Compound; Space group; System; Functional; Remark; Ea of Ti net-transport diffusivity (not tracer) at 300 °C, ⊥ c [eV]; log10 of the mass-transport (not tracer) diffusion coefficient of Ti in cm²/s at 100 °C in the basal plane; log10 of the mass-transport (not tracer) diffusion coefficient of Ti in cm²/s at 300 °C in the basal plane; log10 of the mass-transport (not tracer) diffusion coefficient of Ti in cm²/s at 400 °C in the basal plane
Ti5Si3; P63/mcm; Ti excess of 0.2 at.%; RPBE + transition-state theory with r2SCAN vibrations; "the same calculation in r2SCAN missed its lab check on diffusion in compounds; a lower path may exist"; 4.00; -57.4; -38.6; -33.3